Compound	Space group	Functional	Remark	Result
WTiPbO6	P-31c	r²SCAN + SOC	-	magnitude of the valence-band spin splitting 0.00 meV; α (VB spin splitting) 0.00 eV Å; CB spin splitting 0.00 meV; k-linear conduction-band spin-splitting coefficient 0.00 eV Å
Zr2MnNa5F15	Cmcm	r²SCAN+U	-	bulk elastic modulus 51 GPa
C2H6P2S6	P2_1/c	r²SCAN+rVV10 shifted to the HSE06 gap	-	RI at 589 nm (5° from the c axis) 2.11; n (λ = 589 nm, E nearly ⊥ bc) 2.28; n_b(589 nm) 2.36
La2Al2Ge3	C2/m	DFT-r2SCAN	-	imaginary dielectric function ε_2 (interband only) at 0.5 eV 31; imaginary dielectric function ε_2 (interband only) at 0.75 eV 18; imaginary dielectric function ε_2 (interband only) at 1 eV 15; imaginary dielectric function ε_2 (interband only) at 1.25 eV 16; imaginary dielectric function ε_2 (interband only) at 1.5 eV 17; imaginary dielectric function ε_2 (interband only) at 2 eV 17
C6H4CrErNO6	P2_12_12_1	r²SCAN+rVV10	4f levels left out	linear pressure coefficient of E_g -36.3 meV/GPa; computed ∂E_g/∂(ln V) 1.76 eV; computed derivative of the smallest direct gap with respect to ln V 1.09 eV; bulk modulus B 48.6 GPa
TlAuHfTe3	P21/m	r²SCAN+rVV10	-	first-neighbor distance r(Au–Te) 2.71 Å; first-neighbor distance r(Hf–Te) 2.82 Å; first-neighbor distance r(Tl–Te) 3.39 Å
Cu2ZrY	P4/mmm	DFT-r2SCAN	-	normalized volume derivative of the magnetic moment, (V/M)(dM/dV) -2.17; bulk modulus B 94.8 GPa
BiPd9Cr2	P4/mmm	DFT-r2SCAN	-	maximum integrated spin magnetization within an atomic sphere 3.43 μB
InCsSiO4	Imm2	DFT-r2SCAN	-	cell volume per atom 18.6 Å3/atom
Ti2Ca2BaH14	I4/mmm	r²SCAN + SOC	-	E_g (r2SCAN+SOC) 1.73 eV
Bi2Ga2In5	Cmce	r²SCAN+rVV10	-	electric field gradient V_zz at Ga -1.76 ×10²¹ V/m²; EFG asymmetry parameter η at the Ga site 0.12; magnitude of the Ga quadrupole coupling constant 7.29 MHz; max. NQR freq. (Ga) 3.65 MHz; electric field gradient V_zz at Bi -4.38 ×10²¹ V/m²; EFG asymmetry parameter η at the Bi site 0.58
Pd2AuGe4	R-3m	DFT-r2SCAN	-	intensity reflection coefficient at 450 nm 64 %; intensity reflection coefficient at 550 nm 65 %; intensity reflection coefficient at 633 nm 61 %; intensity reflection coefficient at 650 nm 61 %
BiYb2Cs2As	P4mm	r²SCAN+rVV10	-	electron effective mass m* 0.41 m_0
Mg6GaSn	P4/mmm	DFT-r2SCAN	-	N(E_F) including spin-orbit coupling 0.35 per eV per atom
AgZrHf2N	P4/mmm	DFT-r2SCAN	-	real part of the relative permittivity at 633 nm 6.4; ε_2 at 633 nm 22
GaSc4TeSe2	P2/m	DFT-r2SCAN	-	imaginary dielectric function ε_2 (interband only) at 0.5 eV 17; imaginary dielectric function ε_2 (interband only) at 0.75 eV 20; imaginary dielectric function ε_2 (interband only) at 1 eV 19; imaginary dielectric function ε_2 (interband only) at 1.25 eV 17; imaginary dielectric function ε_2 (interband only) at 1.5 eV 15; imaginary dielectric function ε_2 (interband only) at 2 eV 10